HISS predicts that interstitial carbon close to the interface of SiO2 with the (11-20) face of 4H-SiC (1.3 Å into the amorphous SiO2 from interface 2, bonded to 1 C + 1 H + 1 O + 1 Si at charge +2, bonded to 1 O + 2 Si at charge -2) (remark: one site in one model; the defect moves or rebonds away from this site; the same calculation in HSE06 missed its lab check) has an effective correlation energy U (charge +1) of -1.02 eV.